crystal  symmetry  system  theory  ionization potential (IP) [eV]  measured
cotunnite-type BaCl₂ (010) surface  -  9.4 Å film  PBEsol+D3  6.82  -
rock salt SrO (110) surface  -  5.4 Å film  DFT-LDA  3.16  -
CdHgSe2  Pmn21  (110) surface, 11.4 Å film  DFT (PBE)  5.49  -
SnAg₂BaSe₄ (010) surface  #23  7.7 Å film  r²SCAN+rVV10  5.88  -
Sb₂S₃  #62  two-dimensional crystal, 2 layers  r²SCAN+rVV10  5.52  -
GeAsSe  -  two-dimensional crystal  DFT (PBEsol)  5.69  -
HfSiO₄ (110) surface  #141  9.3 Å film  HSE06@PBE  9.18  -
Bi2Sb2S3Te3  -  sheet  HSE06 hybrid DFT  5.72  -
Al₂InAs₃ (100) surface  #119  4.1 Å film  DFT (PBEsol)  5.34  -
PbBr₂  #62  two-dimensional crystal, 3 layers  DFT-LDA  7.05  -
4H-SnS₂  -  two-dimensional crystal, 1 layer  PBEsol+D3(BJ)  6.75  SnS2 (P-3m1): ionisation energy 6.44 eV (single crystal, 300 K, slight surface contamination, possible band bending, XPS)
MgO  -  (10-10) film, about 12 Å thick, with Zn for the outermost Mg  HSE06+D4  6.57  -